Simulation summary

formula, space group, case, functional, result
diphosphorus triselenide(010) surface, P2₁/c, -, r2SCAN+rVV10, surface formation energy 0.16 J/m2
ordered BaZr₀.₂₅Ti₀.₇₅O₃, I4mm, -, DFT-r2SCAN, volume per atom 13.4 A^3/atom
W₃MnB₄, Pmm2, -, DFT-r2SCAN, ΔE_f -0.40 eV atom⁻¹
Lu2O3, Ia-3, temperature: 295, DFT-r2SCAN, "phonon thermal conductivity κ_ph in the direction where it is highest, from the Boltzmann equation with r2SCAN at 295 K 14.09 W/mK; isotopically pure average lattice thermal conductivity at 295 K (r2SCAN, BTE) 14.15 W/mK; four-phonon scattering fraction for heat-carrying modes at 295 K from the Boltzmann transport equation with r2SCAN 2.3 %; Λ_50 at 295 K (phonon BTE, r2SCAN) 162.3 nm; lattice thermal conductivity along the a axis at 295 K from the Boltzmann transport equation with r2SCAN 14.09 W/mK; phonon thermal conductivity along b at 295 K from r²SCAN Boltzmann transport calculations 14.09 W/mK"